Calculated properties

- rhombohedral Br$_3$Cl$_2$N (No. 160): r2SCAN+D3 volume 26.6 Å³ per atom
- LiTl2CuS2 (P-4m2): DFT (r2SCAN) volume 21.6 Å³ per atom
- cubic CuHS (No. 198): HSEsol volume 16.4 Å³ per atom
- rhombohedral cesium tin chloride (Cs$_4$SnCl$_6$) (No. 167): r2SCAN+rVV10 volume 36.6 Å³ per atom
- hexagonal hafnium iron germanide (HfFeGe) (No. 189): DFT (r2SCAN) volume 15.6 Å³ per atom
- CdZn3Te4 (P-43m): hybrid DFT (HSE06) volume 30.5 Å³ per atom
- Hg3TiS2F6 (P-3m1): r2SCAN+rVV10 volume 18.3 Å³ per atom
- 2H-LiNbSe2 (P63/mmc): r2SCAN+rVV10 volume 18.0 Å³ per atom